MnO (space group R-3m); r²SCAN+U; ρ 5.36 g/cm³; decomposition energy (negative if stable) 38 meV per atom; vs expt.: MnO (manganosite, cubic, Fm-3m): density 5.37 g/cm³
NbGdSiN4 (space group P21/c, no. 14); r2SCAN; ρ 6.14 g/cm³; decomposition energy (negative if stable) -12 meV per atom; cohesive energy per atom 6.34 eV atom⁻¹
Cu5MoO4 (space group P21/c); r2SCAN; ρ 6.61 g/cm³; decomposition energy (negative if stable) 42 meV per atom; cohesive energy per atom 4.59 eV atom⁻¹; electronic DOS g(EF) 0.11 per eV per atom
Ni3GdO6 (space group C2/m, no. 12); r²SCAN+U; ρ 6.15 g/cm³; decomposition energy (negative if stable) 94 meV per atom
BF6P (space group P21, no. 4); r²SCAN+rVV10; ρ 2.30 g/cm³; decomposition energy (negative if stable) 21 meV per atom; cohesive energy per atom 4.65 eV atom⁻¹
A15 PtV3 (space group Pm-3n, no. 223); r2SCAN; ρ 10.48 g/cm³; decomposition energy (negative if stable) -22 meV per atom; cohesive energy per atom 5.42 eV atom⁻¹; electronic DOS g(EF) 1.03 per eV per atom
Ga2ScN3 (space group Cmc21, no. 36); r2SCAN; ρ 5.10 g/cm³; decomposition energy (negative if stable) 131 meV per atom; cohesive energy per atom 5.04 eV atom⁻¹
SrSnNbN3 (space group Pnma); r2SCAN; ρ 5.08 g/cm³; decomposition energy (negative if stable) 160 meV per atom; cohesive energy per atom 5.04 eV atom⁻¹
Mg4BAsSe4 (space group P63mc, no. 186); r²SCAN+rVV10; ρ 4.32 g/cm³; decomposition energy (negative if stable) 205 meV per atom; cohesive energy per atom 3.74 eV atom⁻¹
Zr2CuN3 (space group P63/mmc, no. 194); r2SCAN; ρ 6.03 g/cm³; decomposition energy (negative if stable) 34 meV per atom; cohesive energy per atom 6.31 eV atom⁻¹
Nb2ScZnN5 (space group C2/m, no. 12); r2SCAN; ρ 5.61 g/cm³; cohesive energy per atom 5.75 eV atom⁻¹
AgLa3O5 (space group P63/mcm, no. 193); r2SCAN; ρ 7.36 g/cm³; decomposition energy (negative if stable) 279 meV per atom; cohesive energy per atom 6.04 eV atom⁻¹
Sn2RuSe6 (space group C2/m); r²SCAN+rVV10; ρ 6.43 g/cm³; decomposition energy (negative if stable) 36 meV per atom; cohesive energy per atom 3.76 eV atom⁻¹
Be2Ni (space group Pnma, no. 62); r2SCAN; ρ 5.03 g/cm³; decomposition energy (negative if stable) 2 meV per atom; cohesive energy per atom 4.43 eV atom⁻¹; electronic DOS g(EF) 0.28 per eV per atom
In2Sn2O5 (space group P-3m1); r²SCAN+rVV10; ρ 7.02 g/cm³; decomposition energy (negative if stable) 291 meV per atom; cohesive energy per atom 4.36 eV atom⁻¹; electronic DOS g(EF) 0.07 per eV per atom
Fe2OF4 (space group P21/c, no. 14); r²SCAN+U; ρ 4.08 g/cm³; decomposition energy (negative if stable) 36 meV per atom
Au2CoTe5 (space group C2/m, no. 12); r²SCAN+rVV10; ρ 8.63 g/cm³; decomposition energy (negative if stable) 20 meV per atom; cohesive energy per atom 3.24 eV atom⁻¹; electronic DOS g(EF) 0.23 per eV per atom
ScCaCCl (space group P63mc, no. 186); r2SCAN; ρ 2.80 g/cm³; cohesive energy per atom 4.90 eV atom⁻¹
Mg11Mn8Fe2Ge8VO40 (space group R-3m); r²SCAN+U; ρ 4.70 g/cm³; decomposition energy (negative if stable) 14 meV per atom
Fe2ThGeC (space group Cmcm, no. 63); PBEsol; ρ 10.06 g/cm³; electronic DOS g(EF) 0.60 per eV per atom
TaAgSb2S6 (space group P21/c, no. 14); r²SCAN+rVV10; ρ 5.36 g/cm³; decomposition energy (negative if stable) 88 meV per atom; cohesive energy per atom 4.04 eV atom⁻¹; electronic DOS g(EF) 0.15 per eV per atom
Ir3La5Ba (space group P3m1, no. 156); r2SCAN; ρ 7.50 g/cm³; decomposition energy (negative if stable) 26 meV per atom; cohesive energy per atom 5.41 eV atom⁻¹; electronic DOS g(EF) 0.55 per eV per atom
WLa2O5 (space group P2/m, no. 10); r2SCAN; ρ 7.36 g/cm³; decomposition energy (negative if stable) 23 meV per atom; cohesive energy per atom 6.96 eV atom⁻¹
NbMn6Al6Si8 (space group C2); r2SCAN; ρ 4.98 g/cm³; decomposition energy (negative if stable) 102 meV per atom; cohesive energy per atom 4.28 eV atom⁻¹; electronic DOS g(EF) 0.16 per eV per atom
Mo2BaO6 (space group C2/c, no. 15); r²SCAN+rVV10; ρ 6.14 g/cm³; decomposition energy (negative if stable) 41 meV per atom; cohesive energy per atom 6.02 eV atom⁻¹
WNiCu2S5 (space group Cmcm, no. 63); r²SCAN+rVV10; ρ 5.80 g/cm³; decomposition energy (negative if stable) 262 meV per atom; cohesive energy per atom 4.40 eV atom⁻¹; electronic DOS g(EF) 0.48 per eV per atom
Cu2Bi2Se5 (space group P-3m1, no. 164); r²SCAN+rVV10; ρ 6.99 g/cm³; decomposition energy (negative if stable) 49 meV per atom; cohesive energy per atom 3.26 eV atom⁻¹; electronic DOS g(EF) 0.26 per eV per atom
InY4N5 (space group C2/m, no. 12); r2SCAN; ρ 6.29 g/cm³; decomposition energy (negative if stable) 44 meV per atom; cohesive energy per atom 5.83 eV atom⁻¹
AlMnTa (space group Imma, no. 74); r2SCAN; ρ 9.74 g/cm³; decomposition energy (negative if stable) -23 meV per atom; cohesive energy per atom 5.22 eV atom⁻¹; electronic DOS g(EF) 0.24 per eV per atom
AlPO4 (aluminum phosphate) (space group I-4, no. 82); SCAN; ρ 2.22 g/cm³; vs expt.: AlPO4 (berlinite, P3121): density 2.62 g/cm³ (calculated from X-ray cell)
ordered Li2Mg0.5Zn0.5O2 (space group I-42m, no. 121); r2SCAN; ρ 3.19 g/cm³; cohesive energy per atom 4.09 eV atom⁻¹
ordered CdTe0.25Se0.75 (space group R3m, no. 160); r²SCAN+rVV10; ρ 5.66 g/cm³; decomposition energy (negative if stable) 14 meV per atom; cohesive energy per atom 2.65 eV atom⁻¹